Simulation summary

Task: estimate the N12 result for the point defect Rh_Co (next to 12 Co) in Co₇Al in Fm3̄m (1-in-28 replacement) (remark: doubtful: it includes the strain energy of another functional's geometry).
Answer: energy of substitution -0.08 eV

Task: estimate the HSE06 result for the neutral point defect v_Se (site 1 of 3) in La₈P₃Se₅ in R3̄m (32-site supercell).
Answer: DOS within ~0.4 eV of E_F 0.370 states/eV per atom

Task: estimate the r2SCAN result for the point defect Be_Zn in ZnSnPAs in I2₁2₁2₁ (1-in-8 replacement).
Answer: unit cell dimension a 5.715 Å, lattice constant b 5.736 Å, unit-cell edge length c 11.49 Å, avg. dopant–NN distance (4 neighbors) 2.278 Å and lattice volume change on a per-atom basis -1.539 %

Task: estimate the PBEsol result for Zr₃RuZn₂ in P4/mmm.
Answer: DOS within ~0.4 eV of E_F 0.545 states/eV per atom, Voigt–Reuss–Hill shear modulus 50.29 GPa, polycrystalline Young's modulus (Hill) 134.6 GPa, single-crystal elastic constant C11 193.0 GPa, single-crystal elastic constant C12 122.3 GPa and single-crystal elastic constant C13 114.2 GPa